Simulation summary

Compound & Symmetry & Case & Method & Remark & Result \\
\hline
4H-SiC & #186 & pair made of B at the Si position and Mg at the Si position, 4H polytype, charge -1, spin 1, on the quasi-cubic site of Si and the quasi-cubic site of Si, about C1 symmetry & r2SCAN on HSE06 geometries & the ground state is unsure & sum of B atomic spin populations -0.01 electrons; sum of C atomic spin populations 1.84 electrons; sum of Mg atomic spin populations 0.11 electrons; sum of Si atomic spin populations 0.06 electrons \\
rock salt MgO & - & pair made of B at the Mg position and Ti at the Mg position, charge +2, spin 1/2, about C1 symmetry & DD-PBE0 on HSE06 geometries & - & sum of B atomic spin populations 0.00 electrons; sum of Mg atomic spin populations 0.01 electrons; sum of O atomic spin populations 0.09 electrons; sum of Ti atomic spin populations 0.90 electrons \\
hexagonal BN & - & pair made of Mg at the B position and a N vacancy defect, at the measured lattice, charge -1, spin 1/2, about Cs symmetry & DFT-HSE06 & - & sum of B atomic spin populations 0.75 electrons; sum of Mg atomic spin populations 0.09 electrons; sum of N atomic spin populations 0.16 electrons \\
Si-I & - & pair made of a B substitutional and an interstitial Ni atom, charge 0, spin 1/2, about Cs symmetry & r2SCAN on HSE06 geometries & another electronic state than HSE06's & sum of B atomic spin populations 0.01 electrons; sum of Ni atomic spin populations 0.19 electrons; sum of Si atomic spin populations 0.81 electrons \\
β-Si3N4 & #176 & pair made of B at the Si position and Mg at the Si position, charge -2, spin 1/2, about Cs symmetry & DFT-HSE06 & - & sum of B atomic spin populations -0.01 electrons; sum of Mg atomic spin populations 0.00 electrons; sum of N atomic spin populations 0.99 electrons; sum of Si atomic spin populations 0.02 electrons \\
wurtzite GaN & - & pair made of B at the Ga position and an interstitial Be atom, charge +1, spin 1/2, about Cs symmetry & DFT-HSE06 & this charge is never the stable one & sum of B atomic spin populations 0.50 electrons; sum of Be atomic spin populations 0.02 electrons; sum of Ga atomic spin populations 0.18 electrons; sum of N atomic spin populations 0.30 electrons \\
Si2N2O & Cmc21 & B on Si's site next to B on Si's site, charge -1, spin 1/2, about C1 symmetry & DD-PBE0 on HSE06 geometries & - & sum of B atomic spin populations -0.02 electrons; sum of N atomic spin populations 0.95 electrons; sum of O atomic spin populations 0.07 electrons; sum of Si atomic spin populations 0.01 electrons \\